Calculated properties

compound  case  method  remark  result
thermal ALD of MoSi2 on Mo/Si-terminated tetragonal MoSi2(110) from MoH2Cp2, then Si2H6  doses: 10 Pa for 2 s then 100 Pa for 10 s, with 5 s purges  a mean-field microkinetic model on optB88-vdW//rev-vdW-DF2 (worse than guessing on published processes)  this model missed its lab check; the precursor already loosens a ligand as it lands; the model has no sink for the precursor's carbon, so any that stays limits growth; no growth of MoSi2, with solid SiC favoured; that may be false, as this functional puts deposition too far uphill  net Mo growth per cycle (100 °C) 0.00 atoms/nm²; net Si growth per cycle (100 °C) 0.00 atoms/nm²
thermal ALD of Mo5Si3 on Si-terminated Mo5Si3(110) from MoCl4, then SiH3N(CH3)2  doses: 10 Pa for 2 s then 100 Pa for 10 s, with 5 s purges  a mean-field microkinetic model on optB88-vdW//rev-vdW-DF2 (worse than guessing on published processes)  this model missed its lab check; some by-products' volatility is assumed; saturation is unsure, as dense layers rebuild the surface; no growth of Mo5Si3, with solid C favoured; that may be false, as this functional puts deposition too far uphill  net Mo growth per cycle (100 °C) 0.00 atoms/nm²; net Si growth per cycle (100 °C) 0.00 atoms/nm²; net Mo growth per cycle (200 °C) 0.00 atoms/nm²; net Si growth per cycle (200 °C) 0.00 atoms/nm²
thermal ALD of Mo on Mo(111) using MoCl4 and B2H6  doses: 10 Pa for 2 s then 100 Pa for 10 s, with 5 s purges  a mean-field microkinetic model on RPBE//rev-vdW-DF2 (worse than guessing on published processes)  this model missed its lab check; saturation is unsure, as dense layers rebuild the surface; self-limited growth, with solid MoB2 favoured  net Mo growth per cycle (200 °C) 0.22 atoms/nm²